Computed values

r2SCAN+rVV10 predicts that the etch step (*Si)(*SiH)2SiH + H2O(g) + NH3(g) → (*Si)(*SiH)2Si(OH) + H2(g) + NH3(g) (H2O replacing H, with NH3 as the proton's relay) on (110)-oriented silicon in which every top surface atom carries one H atom (1.25 nm² surface cell) (remark: its k-points omit Γ, so the gap may be too wide) has an energy of the highest occupied state of the initial slab, referenced to vacuum of -5.31 eV, a vacuum-aligned LUMO level of the starting slab of -3.23 eV and a position of the slab's highest occupied electronic level after the step and loss of any gaseous product (vacuum level set to zero) of -5.38 eV. collision-limit rate theory on r2SCAN-D4//ωB97X-D3(BJ) gives the homogeneous gas reaction in which ScBr$_3$ and Al(C$_2$H$_5$)$_3$ swap ligands to yield Sc(C$_2$H$_5$)Br$_2$ and Al(C$_2$H$_5$)$_2$Br (remark: not checked against measurements; no saddle was found, and the real rate may be far lower; the pair may be trapped as a complex) a log10 of an upper limit on the rate constant (cm³ molecule⁻¹ s⁻¹) at 100 °C in the high-pressure limit of -11.2, a log10 of an upper limit on the rate constant (cm³ molecule⁻¹ s⁻¹) at 200 °C in the high-pressure limit of -10.7, a log10 of an upper limit on the rate constant (cm³ molecule⁻¹ s⁻¹) at 300 °C in the high-pressure limit of -10.3 and a log10 of an upper limit on the rate constant (cm³ molecule⁻¹ s⁻¹) at 400 °C in the high-pressure limit of -10.1. hybrid DFT (HSE06) gives the Re$_{\mathrm{Al}}$ defect in α-Al$_2$O$_3$ (net spin moment: 0 μB for charge +4, 1 μB for charge +3) (remark: an unsure charge correction) a (3+/4+) charge transition level above the VBM of 0.53 eV and a (3+/4+) charge transition level below the CBM of 7.59 eV. ωB97X-D3(BJ) gives gaseous Ti(OH)3Cl a magnitude of the dipole moment of 3.62 D. PBEsol on HSE06 geometries gives a Si vacancy with added 2 H (charge -1; spin moment 1 μB; 3.4 Å into the Si from the interface; nearest its centre are H at 1.0 Å, H at 1.0 Å and Si at 2.3 Å) in a stack of SiO$_2$ film on the Si(001) substrate in model 3 (remark: atoms' shifts narrowly missed their lab check; one small model of the interface) a defect-induced Si 2p XPS binding energy shift in the initial-state approximation for the one atom of the higher-valued of 2 types located 3.7 Å from the center of the defect of -0.25 eV, a change in Si 2p binding energy on introducing the defect (initial-state model, single atom, lower in value of 2 kinds of site 3.8 Å from the defect centre) of -0.38 eV, a defect-induced Si 2p XPS binding energy shift in the initial-state approximation for the one atom of the higher-valued of 2 types located 3.8 Å from the center of the defect of -0.31 eV, a defect-induced Si 2p BE shift without final-state effects (mean of 2 atoms 4.0 Å from the defect center) of -0.35 eV, a defect-induced initial-state O 1s core-level shift for one atom 4.0 Å from the defect center of -0.39 eV and a defect-induced Si 2p BE shift without final-state effects (mean of 3 atoms 4.1 Å from the defect center) of -0.37 eV. DD-r2SCAN gives Cd on C's site in C (Fd-3m) (net spin 3 μB at charge +1 and 2 μB at charge 0) (remark: such values missed their lab check) an E$_{em}$ for electron capture at q = +1 (vertical, if radiative) of 3.65 eV, a Franck-Condon photoionization energy for electron release from charge 0 of 3.92 eV, a photon energy of vertical emission on hole capture at charge 0, if radiative of 1.67 eV and a vertical optical ionization energy, hole to the valence band, initial charge state +1 of 1.93 eV. hybrid DFT (HSE06) gives the Na$_{\mathrm{Cd}}$–Va$_{\mathrm{Cd}}$ center in zinc-blende CdTe (F$\bar{4}$3m, #216) (global-minimum configuration found for each charge state) (remark: the pair may not be bound; not checked against measurements) a lowest eigenvalue of the elastic dipole tensor in charge state -3, with the Fermi level at the VBM (positive for lattice expansion) of -4.8 eV, an intermediate principal value of the elastic dipole tensor (positive = expansive) for charge state -3, Fermi level at the VBM of -4.5 eV and a maximum eigenvalue of the elastic dipole tensor P$_{ij}$ for q = -3 and E$_F$ = E$_{VBM}$ (positive = expansive) of -4.2 eV. r2SCAN+rVV10 gives a surface Ga atom (bonded to 3 N, and to I of the adsorbate; level with the adsorbate-free surface's top heavy atom) beside reacted SiH2I2 (split into H2ISi (on Ga and N) and I (on Ga)) on clean (10$\bar{1}$0)-oriented GaN surface (1.01 nm⁻² coverage) (remark: other products may be lower) a shortest Ga–N bond length of 1.92 Å, a largest bonded Ga–N distance of 2.02 Å and a Ga–I bond length to the adsorbate of 2.58 Å. r2SCAN+rVV10 predicts that the reaction O-H* + Si(NMe2)4 → O-Si(NMe2)3* + HNMe2 (first ligand exchange) on α-cristobalite SiO2(101) with 4.9 single silanols per nm² (1.63 nm² cell) (remark: charges from the smooth valence density) has a Bader atomic charge on the reacting O centre at the saddle point of -1.55 e, a Bader atomic charge on the reacting H centre at the saddle point of 0.56 e, a Bader atomic charge on the reacting Si centre at the saddle point of 3.06 e and a Bader atomic charge on the reacting N centre at the saddle point of -1.42 e. r2SCAN molecular dynamics predicts that one impact of a neutral 35 eV Ar atom on Mo(110), with half a layer of O in threefold hollows (2×1) (incident along the normal, aimed at a point 0.1 Å from the highest Mo atom, on a line that passes 1.77 Å from O 1.1 Å above the top and 1.78 Å from O 1.1 Å above the top, slab at 0 K, depths below the host's highest atom, negative above it) (remark: one trajectory, not a mean) has a potential energy change at 1 fs of -0.03 eV, a potential energy change at 6 fs of 0.03 eV, a potential energy change at 11 fs of 0.65 eV, a potential energy change at 16 fs of 3.25 eV, a potential energy change at 22.4 fs of 17.58 eV and a potential energy change at 24.7 fs of 24.15 eV. r2SCAN on r2SCAN+rVV10 geometries predicts that a surface Pt atom (bonded to 9 Pt, and to C of the adsorbate; 1.0 Å below the adsorbate-free surface's top heavy atom; one of 2 alike) beside the adsorbed product of the step Pt(MeCp)Me3 → C9H15Pt* + H* (Pt(MeCp)Me3 dissociates at a C-H bond of the ring's methyl) on Pt(111) surface with a 1/4 ML (2×2) oxygen overlayer in fcc hollow sites (0.94 nm⁻² coverage) (remark: the program warned about the relaxation's electronic state; the product may have lower forms) has a net Bader charge of the platinum atom in the ground state of 0.08 e, a Q$_{Bader}$ of Pt (final state, incl. core-hole charge) of 0.11 e and a difference between the highest and lowest initial-state Pt 4f7/2 shifts of like atoms of 0.11 eV. rev-vdW-DF2 gives the reaction Ti(N(CH3)2)2Cl2* → Ti(CH3NCH2)(N(CH3)2)Cl2* + H* on Al-terminated Al3Ti(110) precovered with 2.9 CH3CH(CH2)CH3 per nm² (1.4 nm² cell) (remark: the layer rearranges into a higher form than its reference, and a lower one may exist; the search may have missed a lower arrangement of the layer) a carbon-hydrogen distance in the activated complex (bond being broken) of 1.57 Å, a magnitude of the TS imaginary frequency with the slab atoms held fixed of 1355 1/cm and a change in forward activation energy on including zero-point energy of -0.22 eV.